C10H14Cl6Ga2S2 [C2/c] by r2SCAN+rVV10 -> mean atomic volume 14.0 A^3/atom
La9Co2In3 [P-3m1] by DFT-r2SCAN -> mean atomic volume 31.2 A^3/atom
Mg4In3Ga3 [I-43d] by DFT-r2SCAN -> ε_2 at 3 eV excluding the intraband (Drude) term 8.9, ε_2 at 5 eV excluding the intraband (Drude) term 1.9
Sr2CaYTe4 [P2/m] by r2SCAN+rVV10 -> reflectance (λ = 450 nm) 21 %, reflectance (λ = 550 nm) 16 %, reflectance (λ = 633 nm) 13 %, reflectance (λ = 650 nm) 12 %
Sr2Mg4AgAu3 [P-4m2] by DFT-r2SCAN -> ε_2 at 0.5 eV excluding the intraband (Drude) term 95, ε_2 at 0.75 eV excluding the intraband (Drude) term 57, ε_2 at 1 eV excluding the intraband (Drude) term 44, ε_2 at 1.25 eV excluding the intraband (Drude) term 25, ε_2 at 1.5 eV excluding the intraband (Drude) term 15, ε_2 at 2 eV excluding the intraband (Drude) term 9.7
YF3 [P63/mmc] by DFT-r2SCAN -> ab-plane effective electron mass 3.5 m_e, electron effective mass along c 2.6 m_e
Hg2C2S3I4 [P21/c] by DFT-HSE06 -> calculated smallest direct gap 2.54 eV, bandgap calculated with spin–orbit coupling (SOC) 2.36 eV, calculated lowest direct bandgap including spin-orbit interaction 2.36 eV
Ba3In2Sn2 [Immm] by DFT-r2SCAN -> plasma frequency 2.00 eV, √⟨v_F²⟩ 4.00 ×10⁵ m/s, figure of merit ρ_0λ 52.3 ×10⁻¹⁶ Ω m², minimum plasma frequency 0.70 eV, plasma frequency along the direction where it is highest 2.64 eV, ρ_0λ along the best axis 29.6 ×10⁻¹⁶ Ω m²
CsPdRhF6 [Imma] by r2SCAN shifted to the HSE06 gap -> refractive index n (λ → ∞) 1.73, ε_∞ 3.00, real part of the complex refractive index at 589 nm 1.79, Δn(λ → ∞) 0.010, 589 nm birefringence 0.020, ν_d 14
NaBr3 [Pnma] by r2SCAN+rVV10 shifted to the HSE06 gap -> direct absorption onset at α = 1 μm⁻¹ 3.38 eV, calculated absorption onset energy minus bandgap 0.15 eV, direct absorption onset at α = 10 μm⁻¹ 3.47 eV, direct contribution to the absorption coefficient at 589 nm 0.00 per μm, ideal solar cell efficiency for a 0.5 μm thick absorber with direct absorption only 1.9 %
PdAuZnAl [P4mm] by DFT-r2SCAN -> unsigned quadrupole coupling constant (QCC) of Zn 0.335 MHz, highest zero-field quadrupole resonance frequency of the Zn nuclei 0.100 MHz, V_zz(Al) 0.13 ×10²¹ V/m², η_Q(Al) 0.00, unsigned quadrupole coupling constant (QCC) of Al 0.447 MHz, highest zero-field quadrupole resonance frequency of the Al nuclei 0.134 MHz
Ca2Co3O8 [P63mc] by r2SCAN+U -> incompressibility 138 GPa
Zr8Sn2Sb [C2/m] by DFT-r2SCAN -> real part of the dielectric function at 633 nm -0.88, imaginary part of the relative permittivity at 633 nm 23
Y3Ni2Sn4 [C2/m] by DFT-r2SCAN -> ε_2 at 3 eV excluding the intraband (Drude) term 13, ε_2 at 5 eV excluding the intraband (Drude) term 10
CaMnInCl5 [C2/c] by r2SCAN+U+rVV10 -> mean atomic volume 29.0 A^3/atom
C12H15O2S4Sb [P-1] by r2SCAN+rVV10 -> Bader partial charge averaged over Sb sites 1.27 e, Bader partial charge averaged over H sites 0.05 e, Bader partial charge averaged over C sites 0.04 e, Bader partial charge averaged over O sites -1.13 e, Bader partial charge averaged over S sites -0.04 e
Ra2ZnSb2 [Ibam] by r2SCAN+rVV10 -> Bader partial charge averaged over Ra sites 1.33 e, Bader partial charge averaged over Zn sites 0.18 e, Bader partial charge averaged over Sb sites -1.42 e
Tl4Mn3Cl10 [I4/mmm] by r2SCAN+U+rVV10 shifted to the HSE06 gap -> direct absorption onset at α = 1 μm⁻¹ 4.92 eV, calculated absorption onset energy minus bandgap 0.23 eV, direct absorption onset at α = 10 μm⁻¹ 5.42 eV, direct contribution to the absorption coefficient at 589 nm 0.00 per μm, ideal solar cell efficiency for a 0.5 μm thick absorber with direct absorption only 0.0 %
Cs2SrPuO4 [P2/m] by DFT-r2SCAN -> Pu–O nearest-neighbor distance 2.18 Å, Sr–O nearest-neighbor distance 2.53 Å, Cs–O nearest-neighbor distance 3.01 Å
SrSn(PO4)2 [C2/m] by r2SCAN shifted to the HSE06 gap -> refractive index n (λ → ∞) 1.65, ε_∞ 2.71, real part of the complex refractive index at 589 nm 1.66, Δn(λ → ∞) 0.041, 589 nm birefringence 0.043, ν_d 68
Cs3Pm2YS6 [C2/m] by r2SCAN+rVV10 shifted to the HSE06 gap -> RI (λ = 589 nm, ⊥ ab plane) 2.22, refractive index along the b axis at 589 nm 2.31, index of refraction for a-polarized light (589 nm) 2.31
La3Fe2Cr2CmO12 [Pmm2] by r2SCAN+U -> m_e* 25.00 m_e
C11H8Br2N4 [Cc] by r2SCAN+rVV10 shifted to the HSE06 gap -> refractive index n (λ → ∞) 1.96, ε_∞ 3.85, real part of the complex refractive index at 589 nm 2.12, Δn(λ → ∞) 0.463, 589 nm birefringence 0.641, direct absorption onset at α = 1 μm⁻¹ 2.72 eV
Sc2PdPt3Si4 [P-4m2] by DFT-r2SCAN -> 400–700 nm absorption cross section per volume of a sphere in water in the small-particle limit 16 μm²/μm³, 700–1350 nm absorption cross section per volume of a sphere in water in the small-particle limit 8.3 μm²/μm³
ZnV2O4 [Cm] by r2SCAN+U -> occupation n_3d per Zn atom 9.9, occupied Zn 3d band center relative to the valence band maximum -6.02 eV, occupation n_3d per V atom 3.1, occupied V 3d band center relative to the valence band maximum -2.55 eV, occupation n_2p per O atom 5.1, occupied O 2p band center relative to the valence band maximum -4.66 eV
Y6Rh2S [P21/c] by DFT-r2SCAN -> magnetic moment 0.12 Bohr magnetons per atom
C12H19BiCl2N2 [P-1] by r2SCAN+rVV10 -> Bader partial charge averaged over N sites -1.10 e, Bader partial charge averaged over H sites 0.04 e, Bader partial charge averaged over C sites 0.10 e, Bader partial charge averaged over Bi sites 1.55 e, Bader partial charge averaged over Cl sites -0.70 e
Cu2WTe4 [P-42m] by r2SCAN+rVV10 -> m_e* 1.00 m_e
Pd4AgAu [Cmmm] by DFT-r2SCAN -> mean atomic volume 15.7 A^3/atom
Ba3PbUS6 [R-3c] by r2SCAN+rVV10 -> V_zz(Ba) 4.51 ×10²¹ V/m², η_Q(Ba) 0.60, unsigned quadrupole coupling constant (QCC) of Ba 25.7 MHz, highest zero-field quadrupole resonance frequency of the Ba nuclei 13.6 MHz, V_zz(Pb) -19.1 ×10²¹ V/m², η_Q(Pb) 0.00
KPO2F2 [Pnma] by DFT-r2SCAN -> m_e* along a 0.54 m_e, electron effective mass along c 0.58 m_e, electron m* (∥ b) 0.60 m_e
K6SbF12 [R-3] by DFT-r2SCAN -> net spin magnetisation including spin-orbit coupling 1.00 μB per formula unit